Computed values

Tl5SbSe4 in C2/m by r2SCAN+rVV10 => electron occupation of the 4p subshell per selenium atom 4.5, occupied Se 4p band centre relative to the VBM -2.52 eV
intermetallic MgBi2 in I4/mmm by r2SCAN+rVV10 => L* 85, color coordinate a* 3, yellowness (b*) 5, CIELAB chroma C* 5
intermetallic Sr2MgAg3In4 in P-4m2 by r2SCAN meta-GGA => electron occupation of the 4d subshell per silver atom 9.8, EF-referenced center of mass of the occupied Ag 4d partial DOS -5.03 eV, electron occupation of the 5s subshell per indium atom 1.5, EF-referenced center of mass of the occupied In 5s partial DOS -5.46 eV, electron occupation of the 5p subshell per indium atom 2.7, EF-referenced center of mass of the occupied In 5p partial DOS -2.04 eV
rubidium strontium fluoride Rb2SrF4 in Pbca by r2SCAN meta-GGA => average atomic basin volume of rubidium from Bader analysis 27.9 Å³, average atomic basin volume of strontium from Bader analysis 16.8 Å³, average atomic basin volume of fluorine from Bader analysis 19.3 Å³